1. α-cristobalite SiO2(101) with 4.9 single silanols per nm², etch step (*CH2)SiF2(CH3) + HCl(g) → *CH3 + SiClF2(CH3)(g) (HCl breaking the last Si-C back bond), 1.63 nm² cell: r2SCAN+rVV10 (remark: so low a frequency is only rough) lower bound on the transition state's imaginary frequency 183 cm-1
2. Si(110) surface with each topmost Si atom bonded to one F atom, etch step (*Si)SiF3 + *Si-F → *Si-*Si + SiF4(g) (SiF4 leaving, with a neighbour's F; once the site has reacted with 2 F2), 1.25 nm² cell: r2SCAN+rVV10 (remark: the saddle covers only a later part of the step; so low a frequency is only rough) lower bound on the transition state's imaginary frequency 66 cm-1